DFT results

We ran PBEsol on the (010) surface of Cd2HgTe3 (Cmc21) (11.9 Å film) and found that its surface energy is 0.20 J/m². When the (110) face of tetragonal Rh4Ir (I4/m) (d_slab = 4.2 Å) is calculated with HSE06 (remark: doubtful: it includes the strain energy of another functional's geometry), the surface energy is 2.81 J/m². When the (11-20) face of trigonal BiMnCsCl6 (P312) (d_slab = 13.7 Å) is calculated with AM05 (remark: doubtful: it includes the strain energy of another functional's geometry), the surface energy is 0.15 J/m². When the (10-10) face of hexagonal Sn3NiRu2Sc3 (P-62m) (d_slab = 12.8 Å) is calculated with PBEsol, the surface energy is 1.71 J/m². When the (001) face of orthorhombic Mo2WSi6 (Fmmm) (d_slab = 6.8 Å) is calculated with PBEsol, the surface energy is 2.41 J/m². When the (001) face of monoclinic Sn2InAu8 (C2/m) (d_slab = 12.9 Å) is calculated with vdW-DF (remark: doubtful: it includes the strain energy of another functional's geometry), the surface energy is 0.52 J/m². When the (010) surface of Y2CuTe (Cmcm) (11.2 Å film) is calculated with r2SCAN, the surface energy is 0.25 J/m². We ran r2SCAN+D4 on the (100) surface of BaGaAlTe4 (P4/nbm) (4.2 Å film) (remark: doubtful: it includes the strain energy of another functional's geometry) and found that its surface energy is 0.30 J/m². We ran vdW-DF-C09 on the (100) face of tetragonal InIr2Zr (I4/mmm) (d_slab = 8.6 Å) (remark: doubtful: it includes the strain energy of another functional's geometry) and found that its surface energy is 2.39 J/m². When the (100) face of tetragonal AgCaAsO4 (I-4) (d_slab = 13.9 Å) is calculated with rMS-RPBEl (remark: doubtful: it includes the strain energy of another functional's geometry), the surface energy is 0.37 J/m². When the (010) face of monoclinic discandium trisulfide (Sc2S3) (C2/c) (d_slab = 10.8 Å) is calculated with SevenNet-0 (machine-learned potential), the surface energy is 0.48 J/m². When the (010) face of monoclinic Pt3Si (C2/m) (d_slab = 11.7 Å) is calculated with PBEsol, the surface energy is 2.04 J/m². When the (110) face of orthorhombic Ta2CN (Cmc21) (d_slab = 4.1 Å) is calculated with HISS (remark: doubtful: it includes the strain energy of another functional's geometry), the surface energy is 2.97 J/m². We ran PBEsol on the (11-20) face of rhombohedral NiPdF6 (R-3) (d_slab = 7.4 Å) and found that its surface energy is 0.76 J/m². When the (10-11) face of rhombohedral Al4Pt2Ti (R-3m) (d_slab = 10.9 Å) is calculated with HSE12s (remark: doubtful: it includes the strain energy of another functional's geometry), the surface energy is 1.88 J/m². When the (100) surface of Cd4AsSe2I (I-42m) (6.2 Å film) is calculated with PET-OMat-S+D3(BJ) (machine-learned potential), the surface energy is 0.44 J/m². We ran r2SCAN on the (110) face of cubic InNiPdY (F-43m) (d_slab = 9.3 Å) and found that its surface energy is 1.07 J/m². We ran PBEsol on the (110) face of tetragonal GaPt2Ti2Sb (I-42d) (d_slab = 6.4 Å) and found that its surface energy is 1.84 J/m². When the (10-11) face of trigonal Mg2SrAs2 (P-3m1) (d_slab = 6.8 Å) is calculated with r2SCAN, the surface energy is 0.56 J/m². When the (110) face of cubic Co2NbMg (Fm-3m) (d_slab = 6.3 Å) is calculated with SevenNet-0 (machine-learned potential), the surface energy is 1.58 J/m². We ran HSEsol+SOC on the (110) face of tetragonal RhLaP (I41md) (d_slab = 7.2 Å) (remark: doubtful: it includes the strain energy of another functional's geometry) and found that its surface energy is 1.26 J/m². When the (100) face of orthorhombic BiGa2SbO8 (Cmmm) (d_slab = 9.7 Å) is calculated with PBEsol+D3(BJ) (remark: doubtful: it includes the strain energy of another functional's geometry), the surface energy is 1.87 J/m². When the (100) face of tetragonal Cu4Pt5 (I4/mmm) (d_slab = 12.1 Å) is calculated with HSE06 (remark: doubtful: it includes the strain energy of another functional's geometry), the surface energy is 1.66 J/m². We ran PBEsol on the (100) face of tetragonal NiPt2Mg (I4/mmm) (d_slab = 7.8 Å) and found that its surface energy is 1.89 J/m².